| Crystal | System | Method | Remark | Desorption energy of the gaseous product [eV] |
|---|---|---|---|---|
| hydroxylated anatase TiO2(001), with 4.7 terminal OH per nm² | etch step *Ti + *OH + HCl(g) → *Ti-Cl + H2O(g) (HCl turning OH into H2O), 1.28 nm² cell | r2SCAN+rVV10 | not checked against measurements; a better way to the gas may need less | 1.64 |
| β-Si3N4(0001) slab covered with 6.0 Cl/nm² and 6.0 NH/nm² | etch step (*N)2(*NH)SiCl + HF(g) + HF(g) → (*N)(*NH)SiClF + *NH + HF(g) (HF breaking the Si-N back bond (to *N), with a second HF as the proton's relay), 1.50 nm² cell | rev-vdW-DF2//r2SCAN+rVV10 | not checked against measurements; a better way to the gas may need less | 0.21 |
| Al2O3(1-102) (α phase) with a hydroxylated surface of 4.1 terminal and 4.1 bridging OH per square nanometre | etch step *Al + *OH + HI(g) → *Al-I + H2O(g) (HI turning OH into H2O), 1.22 nm² cell | rev-vdW-DF2//r2SCAN+rVV10 | not checked against measurements; a better way to the gas may need less | 1.33 |
| Si(111), with one OH on each top Si atom | etch step (*Si)3Si(OH) + H2O(g) + H2O(g) → (*Si)2Si(OH)2 + *SiH + H2O(g) (H2O breaking the Si-Si back bond, with a second H2O as the proton's relay), 1.15 nm² cell | RPBE//r2SCAN+rVV10 | not checked against measurements; a better way to the gas may need less | 0.35 |
| bare (110)-oriented In0.5Ga0.5As substrate | etch step *Ga + *AsH2 + HF(g) → *Ga-F + AsH3(g) (HF turning AsH2 into AsH3, with its F going to Ga; once the site has reacted with 2 HF), 1.46 nm² cell | r2SCAN+rVV10 | not checked against measurements; a better way to the gas may need less; the alloy is an ordered stand-in | 0.89 |
| (110) surface of CuCl | ligand transfer Cl* + Htfac → tfac* + HCl (tfac = trifluoroacetylacetonate), which hands tfac to a top Cu atom (originally bonded to 3 Cl), 1.60 nm² cell | RPBE//r2SCAN+rVV10 | not checked against measurements; includes a rearrangement after desorption; the whole slab distorted, so it may not be the real surface | -0.37 |
| Ge(111):H with one H per top Ge | etch step (*Ge)SiI3 + I(g) → *Ge• + SiI4(g) (I• breaking the last Si-Ge back bond, from the Si side), 1.25 nm² cell | RPBE//r2SCAN+rVV10 | not checked against measurements; its electronic state is in doubt | -0.26 |
| (10-10)-oriented GaN with one Ga–NH2 bond per surface Ga and one N–H bond per surface N | etch step *Ga + *NH2 + HF(g) → *Ga-F + NH3(g) (HF turning NH2 into NH3; once the site has reacted with 1 HF), 0.99 nm² cell | r2SCAN+rVV10 | not checked against measurements; a better way to the gas may need less | 0.35 |